First-principles data

Nb4N3 (niobium nitride) (I4/mmm, No. 139), cadmium in an interstitial position
functional: r²SCAN
partial charge on cadmium from Bader analysis: -0.63 e
Cd magnetic moment: 0 μB
defect relaxation volume: 18.2 Å³
nearest Cd–Nb separation: 2.47 Å
nearest Cd–N separation: 3.09 Å

zinc-blende CdTe, fluorine substituting for tellurium, net charge -1 e
functional: r²SCAN
mean QTAIM charge q(Cd) of 2 atoms 2.4 Å from the centre of the defect: 0.79 e
mean QTAIM charge q(Cd) of 2 atoms 2.6 Å from the centre of the defect: 0.42 e
mean QTAIM charge q(Te) of 4 atoms 4.2 Å from the centre of the defect: -0.60 e
mean QTAIM charge q(Te) of 2 atoms 4.3 Å from the centre of the defect: -0.60 e
mean QTAIM charge q(Te) of 2 atoms 4.5 Å from the centre of the defect: -0.60 e
mean QTAIM charge q(Cd) of 2 atoms 4.9 Å from the centre of the defect: 0.59 e